zinc-blende InP, rhenium at the indium position (Re_In), neutral charge state | DFT-PBEsol (remark: from a small supercell, whose images affect the defect strongly) | distance from Re to P (the 4 nearest P) 2.30 Å | stretching force constant between Re and P (the 4 nearest P) 11.2 eV/Å²